RbBi2 [Fd-3m], lattice fixed to that of KBi2
functional: PBEsol
remark: doubtful
density of states within about 0.2 eV of the Fermi energy: 0.298 states/eV per atom

TiNbMoAl [F-43m]
functional: PBEsol
remark: doubtful
density of states within about 0.2 eV of the Fermi energy: 0.365 states/eV per atom

alpha-Mg, under 2 GPa pressure
functional: LAK
remark: doubtful
density of states within about 0.2 eV of the Fermi energy: 0.304 states/eV per atom

LaCuSb2 [P4/nmm], lattice fixed to that of LaAgSb2
functional: PBE
remark: doubtful: the k-mesh, or the interpolation on it, may be too coarse
density of states within about 0.2 eV of the Fermi energy: 0.290 states/eV per atom

Cu3Au-type ZrIr3
functional: PW91
density of states within about 0.2 eV of the Fermi energy: 0.717 states/eV per atom
mean magnitude of the group velocity on the Fermi surface: 5.018 10⁵ m/s

Ga3Ni2 [P-3m1]
functional: vdW-DF2
density of states within about 0.2 eV of the Fermi energy: 0.350 states/eV per atom

CaRh2Si2 [I4/mmm]
functional: PBEsol
density of states within about 0.2 eV of the Fermi energy: 0.315 states/eV per atom
VRH shear modulus G: 82.39 GPa
E_VRH: 205.2 GPa
elastic constant C11: 245.7 GPa
elastic constant C12: 107.6 GPa
elastic constant C13: 76.44 GPa

TiMoN2 [P-6m2]
functional: LDA
density of states within about 0.2 eV of the Fermi energy: 0.367 states/eV per atom
mean magnitude of the group velocity on the Fermi surface: 2.095 10⁵ m/s